Simulation summary

YScPdZn [Amm2, #38] by r²SCAN+SOC => volume 20.9 Å³/atom